Within HSE06 ΔSCF on r2SCAN+rVV10 geometries, a surface Ga atom (bonded to 3 O, and to F of the adsorbate; 0.1 Å below the adsorbate-free surface's top heavy atom; Ga-O 1.80 to 1.88 Å, Ga-adsorbate F 1.89 Å) beside reacted HF (split into F (on Ga) and H (on O)) on clean β-Ga₂O₃(010) surface (0.73 nm⁻² coverage) (remark: its lab check passed, but had no case like this; the surface is metastable, as it has a lower form; other products may be lower) is found to have a core-level Ga 2p3/2 binding-energy shift (relative to the substrate's own line) of 1.10 eV.